Simulation summary

Formula; Space group; Case; Method; Remark; Result
bare Ru(0001) slab; -; C atom (bonded to 3 H and N) of intact adsorbed MeNH2, adsorbed at an areal density of 0.99/nm²; RPBE ΔSCF on r2SCAN+rVV10 geometries; its lab check passed, but had no case like this; C 1s binding energy (referenced to the Fermi level, calibrated to one measured line) 285.67 eV
(012) twin boundary in monoclinic HfO2; -; -; HSE06; "not checked against measurements; a lower structure may exist; the cut leaves faces that lie above the crystal's plain ones; may depend on the cell's size; the boundary is a wide layer"; W_sep (work of separation) 2.36 J m-2
gaseous NbF5; -; 10 Pa in 100 Pa of N2; unimolecular rate theory on ωB97M(2)//PBE0-D3(BJ); "the same calculation in ωB97M-V missed its lab check on main-group rates; faster routes may be missing"; "log k upper limit (base 10, k in s⁻¹) for total one-step unimolecular decomposition at 100 °C -55.1; log k upper limit (base 10, k in s⁻¹) for total one-step unimolecular decomposition at 200 °C -39.0; log k upper limit (base 10, k in s⁻¹) for total one-step unimolecular decomposition at 300 °C -29.1; log k upper limit (base 10, k in s⁻¹) for total one-step unimolecular decomposition at 400 °C -22.1"
gaseous In(SiH3)3; -; name: tris(silyl)indium; ωB97X-D3(BJ); -; "center–ligand internuclear distance R(In–Si) 2.548 Å; ∠Si–In–Si 120 °"
Hf(NEtMe)4 adsorbed on amorphous Si3N4 with 4.3 NH2 and 4.3 NH per nm²; -; molecularly adsorbed at 0.43 per nm²; RPBE-D3//r2SCAN+rVV10; "not checked against measurements; partly dissociated, with a bond stretched by over 18%; one small patch, and a learned potential made the glass; the surface is metastable, as it has a lower form; a bond of the surface opens"; E_ad (negative values indicate attraction to the surface) -1.43 eV
Si(111), with one H on each top Si atom; -; reaction Si-H* + AlMe3 → Si-AlMe2* + CH4 (ligand exchange on a hydrogen-ended surface), 1.15 nm² cell; transition-state theory on rev-vdW-DF2//r2SCAN+rVV10; not checked against measurements; "log10(k/s⁻¹) from the adsorbed state at 300 °C 3.4; log10(k/s⁻¹) from the adsorbed state at 400 °C 4.6"
gas-phase reaction NbHF4 → NbF4 + H; -; -; a collision-limit estimate on PBE0-D3(BJ); not checked against measurements; "maximum possible log10 k∞ at 200 °C, k∞ in s⁻¹ -7.7; maximum possible log10 k∞ at 300 °C, k∞ in s⁻¹ -3.4; maximum possible log10 k∞ at 400 °C, k∞ in s⁻¹ -0.4"
cubic TiSrO3; -; Ru_{Ti}; DD-RSH-CAM; -; "nearest-neighbor Ru-O distance (charge state +4) 1.82 Å; displacement of Ru from the lattice site in charge state +4 0.00 Å; nearest-neighbor Ru-O distance (charge state +3) 1.88 Å; displacement of Ru from the lattice site in charge state +3 0.01 Å; nearest-neighbor Ru-O distance (charge state +2) 1.86 Å; displacement of Ru from the lattice site in charge state +2 0.00 Å"
methylated amorphous SiO2 with 2.8 Si-CH3/nm² and 1.4 OH/nm² (model of SiOCH); -; trimethoxy(propyl)silane adsorbed, 1.45 nm² periodic slab model; transition-state theory on rev-vdW-DF2//r2SCAN+rVV10; "not checked against measurements; one patch of a glass that a learned potential made; the slab may have a lower form"; "Arrhenius activation energy of molecular desorption at 250 °C 0.83 eV; log10(k_des/s⁻¹) for molecular desorption at 150 °C 9.8; log10(k_des/s⁻¹) for molecular desorption at 250 °C 11.7; log10(k_des/s⁻¹) for molecular desorption at 350 °C 12.9"
gas-phase reaction SiCl3(CH2CH2CH3) + Si(NH2)4 → Si(NH2)3(NHSiCl2(CH2CH2CH3)) + HCl; -; "second reactant: a molecular model of an amino group; surface modeled: silicon nitride"; ωB97X-D3(BJ); -; "298 K reaction entropy at 1 bar -24.9 J/(mol K); ZPE contribution to the enthalpy of reaction -9.6 kJ/mol"
tetragonal P42/nmc Hf0.75Zr0.25O2 with La substituting 12.5% of the cation sites and charge-compensating vacancies on 3.12% of the O sites; -; relaxed lattice parameters and positions (zero stress), one Hf21Zr7La4O62 SQS, no configurational averaging; r2SCAN+rVV10; "the tetragonal cell is distorted, and is tetragonal only on average; nearer to cubic than to tetragonal"; "mean Bader charge on La atoms 2.15 e; mean Bader charge on Hf atoms 2.73 e; mean Bader charge on Zr atoms 2.69 e; mean Bader charge on O atoms -1.37 e"
Si0.5Ge0.5(100)-(2×1) with the single dangling bond of every dimer atom passivated by H; -; band of the symmetric Si-C stretch of CH3 bonded to Si (one mode per cell) at the reacting site after the step Si-H* + SiMe3(NMe2) → Si-SiMe3* + HNMe2, slab model with a cell area of 1.2 nm²; r2SCAN+rVV10; "one random arrangement of the alloy; the product may have lower forms"; "mean internuclear distance r of the bonds taking part in the stretch 1.873 Å; Cartesian force constant of the bonded pair projected onto the bond axis 14.1 eV/Å²; relative contribution of the named vibration to the band 78 %"
gas-phase dissociation VCl3(OEt)⁻ → VCl2(OEt)⁻ + Cl; -; -; ωB97M-V//ωB97X-D3(BJ); not checked against measurements; dissociation energy at 0 K 4.31 eV
Rh; Fm-3m; freestanding 1.21 nm thick membrane with (110) surface orientation, made, thickness of 9 atomic planes; PBEsol on rescaled r2SCAN geometries; functionals differ widely on its moments; largest local magnetic moment on any atom 0.00 μ_B
ZnO (wurtzite), Cd content 16.7% of cation sites; -; relaxed lattice parameters and positions (zero stress), one Zn40Cd8O48 SQS, no configurational averaging; LDA; "not checked against measurements; the gap is narrow, which makes responses unsure"; piezoelectrically stiffened longitudinal sound velocity along the c axis 6.11 km s⁻¹
[Hf(OH)2(H2O)6]²⁺ + C2H4O2 = [Hf(C2H3O2)(OH)(H2O)4]²⁺ + 3 H2O (aqueous); -; ligand, in any protonation state: acetate; ωB97M-V/SMD//B3LYP-D4 with no outer waters; not checked against measurements, and ωB97M-V/SMD's mean absolute error on binding constants is 8.1 log units; "log_10 K (25 °C) 6.3; standard reaction Gibbs energy at 25 °C -36.2 kJ/mol"
bare α-Al2O3(0001); -; ordered monolayer of the alcohol C4H10O (R-OH → RO* + H*, R = butyl, H* on a surface anion), 5.11 molecules per nm², 1 per cell; rev-vdW-DF2; "this kind of calculation missed its lab check; such changes were mostly too negative"; work function shift ΔΦ on coating (vacuum-level step, excluding band bending) 1.31 eV
the first intermediate in the aqueous cleavage of the Si-O bond of Si(CH3)2(OH)-OSiH3 (a cluster model of a low-k organosilicate) by HF; -; "3 further explicit waters, etchant at 1 mol/L, associative path; at this point: adduct"; B3LYP-D4/C-PCM; -; "Si-O bond distance (bond to the leaving group) 1.792 Å; interatomic distance between Si and F in the new bond 1.769 Å; angle of the new bond relative to the bond to the leaving group 166 °"
Zr-doped Pca21 HfO2, 75% of cation sites, with (010)-layered dopants occupying adjacent cation planes in sequence; -; Zr24Hf8O64 periodic cell, no epitaxial constraint, relaxed lattice; r2SCAN+rVV10; -; "V per cation 33.69 Å³; mean anion polar displacement (fluorite reference) 0.288 Å"
indium gallium zinc oxide (InGaZnO4); P2/m; Mn_{Ga}, no cation disorder, net spin moment per supercell 3 μB in charge state +1 and 4 μB in charge state 0; DD-r2SCAN; "from an extrapolated curve; such barriers missed their lab check, and real ones can be far lower"; classical hole trapping barrier from configuration-coordinate potential energy curves, defect charge 0 before capture 0.01 eV
amorphous In-Ga-Zn-O (In:Ga:Zn = 1:3:6); -; "O atom (bonded to 2 Ga and 1 Zn; 3.51 Å from the defect) at interstitial H (charge +1; as a hydroxyl; nearest metals Zn at 2.4 Å, Zn at 2.5 Å, Zn at 2.5 Å, Zn at 2.6 Å and Ga at 2.8 Å)"; HSE06 on r2SCAN geometries; "such values missed their lab check; a learned potential made the glass"; nuclear quadrupole coupling constant C_Q of ¹⁷O 5.06 MHz
dissociation of adsorbed cyclo[CCCHCHCHCH] into cyclo[CCCCHCHCH]* and H* on Mo(321); -; -; optB88-vdW//rev-vdW-DF2; the same calculation in rev-vdW-DF2 missed its lab check; barrier height from the adsorbed reactant to the transition state 0.99 eV
MoO2(OH)-OMoO2OH in an aqueous medium; -; prior to attack on the bond marked by the dash; ωB97M-V/SMD//B3LYP-D4; -; "Wiberg index of the scissile Mo–O bond to the leaving group 0.76; central Mo atomic charge (IAO) 1.97 e; IAO charge q(O) of the leaving atom -0.80 e; highest occupied orbital eigenvalue ε_H -11.493 eV; lowest unoccupied molecular orbital (LUMO) energy (state may be diffuse) -0.696 eV"
hexagonal NbSi2; -; -; r2SCAN+SOC; not checked against measurements; "electron-phonon mass enhancement parameter λ 0.371; transport e-ph coupling strength in the a direction, λ_tr,a 0.372; transport EPC constant λ_tr (c axis) 0.333; ω_log 28.1 meV"
the gas-phase oxidative addition W(CO)5 + H2O → WH(OH)(CO)5; -; -; PW6B95-D3(BJ)//ωB97X-D3(BJ); the same calculation in ωB97M-V missed its lab check on transition metals' reaction enthalpies; enthalpy change of the reaction at 298 K -6.4 kJ/mol
amorphous form of In2O3; -; "O atom (bonded to 3 In; to 4 In without the defect; 1.78 Å from the defect) at an O vacancy (charge +2; the missing O was bonded to 4 In; nearest metals In at 2.1 Å, In at 2.2 Å, In at 2.9 Å, In at 3.0 Å and In at 3.9 Å)"; HSE06 on r2SCAN geometries; "such values missed their lab check; a learned potential made the glass"; nuclear quadrupole coupling constant C_Q of ¹⁷O 6.22 MHz
bare, unpassivated (110) RuAl; -; F atom (bonded to Al of the surface) of reacted SF4 (split into FS (on Ru), F (on Al) and 2 × F (on Al and Ru)), adsorbed at an areal density of 1.00/nm²; r2SCAN+rVV10; other products may be lower; "F–Al bond length to the surface 1.75 Å; Δz above the uppermost heavy atom of the adsorbate-free surface 1.5 Å"
wurtzite AlN with 25% Mg and 12.5% Ta on the cation sublattice; -; no applied stress, one quasirandom Al30Mg12Ta6N48 supercell, single-domain homogeneous reversal by way of the h-BN-type structure; r2SCAN+rVV10; -; "mean anion displacement between the two polarization states, relative to the cations 1.147 Å; Z* of an anion averaged over its travel -3.01 e"
amorphous In-Ga-Zn-O (In:Ga:Zn = 4:2:3); -; "O atom (bonded to 1 In, 2 Ga and 1 Zn; 3.42 Å from the defect) at an O vacancy holding one H (charge +1; as H on metal; the missing O was bonded to 2 In and 1 Ga; nearest metals Ga at 1.6 Å, In at 2.1 Å, In at 2.9 Å, In at 3.1 Å and Ga at 3.2 Å)"; HSE06 on r2SCAN geometries; "such values missed their lab check; a learned potential made the glass"; nuclear quadrupole coupling constant C_Q of ¹⁷O 1.92 MHz
the gas-phase dissociative ionization e⁻ + SiH(NEt2) → SiH⁺ + NEt2 + 2 e⁻; -; -; ωB97M-V//ωB97X-D3(BJ); not checked against measurements; thermodynamic threshold (T = 0 K) 11.78 eV
WSi2; I4/mmm; randomly placed W vacancies, 5.8 per 100 lattice sites, or 17% of the W sites; PBEsol; -; "calculated density 8.75 g/cm^3; volume change relative to the perfect crystal with the same number of lattice sites (uncertainty at least 0.5 percentage points) -1.5 %"
Sb-substituted 3C-SiC (F-43m) at a doping level of 3.0×10²¹ atoms/cm³ (6.25% of C lattice positions); -; periodic neutral impurities, r2SCAN lattice of the undoped host, spin-orbit coupling neglected; HSE06 on r2SCAN geometries; not checked against measurements; "free-electron count per dopant 1; theoretical E_C − E_V of the undoped host 2.223 eV"